Computed values

Formula, Space group, Functional, Remark, Carrier thermal conductivity at 300 K according to the Wiedemann–Franz law [W/(m·K)], B/G ratio, Longitudinal wave velocity [km/s], S-wave velocity VS [km/s], Average speed of sound [km/s], Debye characteristic temperature [K], Minimum lattice thermal conductivity [W/(m·K)]
Au4PdSc, C2/m, r²SCAN, "metallic, and in good metals electrons carry most of the heat", 42, 3.78, 3.67, 1.62, 1.83, 211, 0.58